{"formula": "Hf1 N1 Zr2", "sg": "Immm", "xc": "PBEsol", "DOS within ~0.2 eV of EF [states/eV per atom]": 0.569, "average electron speed at the Fermi level [10⁵ m/s]": 3.762, "Hill-averaged shear modulus GH [GPa]": 54.65, "modulus of elasticity (Hill average) [GPa]": 145.8, "direction-averaged Drude plasma frequency [eV]": 3.902, "bulk resistivity × MFP, directional mean [10⁻¹⁶ Ω m²]": 14.06}
{"formula": "Ba2 Cu1 Zn1", "sg": "R3m", "case": "under 3 GPa pressure", "xc": "MS-PBEl", "DOS within ~0.2 eV of EF [states/eV per atom]": 0.836, "average electron speed at the Fermi level [10⁵ m/s]": 3.869}